First-principles data

r2SCAN molecular dynamics predicts that the S recoil in molybdenum disulphide (MoS₂) (2H polytype, 3-fold Mo-coordinated, 150-atom supercell at 0 K, r2SCAN+rVV10 lattice constants, recoil ~3° off a bond axis, pointing away from that neighbour, 98° from the nearest bond direction, 133° from the c axis, impact parameter 0.2 Å to the S atom 4.8 Å ahead, single trajectory at a 9.09 eV recoil) has a time of the highest potential energy of 74.4 fs, a distance of the struck atom from its site (at the highest potential energy) of 2.83 Å, a closest Mo-Mo approach in the cell of 3.01 Å, a closest Mo-S approach in the cell of 2.21 Å and a closest S-S approach in the cell of 1.79 Å.

r2SCAN molecular dynamics predicts that the Ga recoil in gallium(III) nitride (GaN) (P6₃mc) (one trajectory in a 192-atom wurtzite supercell at 0 K, primary knock-on atom bound to 4 N and given 74 eV of kinetic energy, impulse approx. 3° from [112̄0] and 33° from aiming at a bonded neighbour, launch line offset 0.2 Å from the Ga atom 3.2 Å ahead) (remark: the pseudopotentials are a few % off in the closest collision) has a time of the highest potential energy of 112.0 fs, a distance of the struck atom from its site (at the highest potential energy) of 2.48 Å, a closest Ga-Ga approach in the cell of 1.30 Å, a closest Ga-N approach in the cell of 1.38 Å and a closest N-N approach in the cell of 1.37 Å.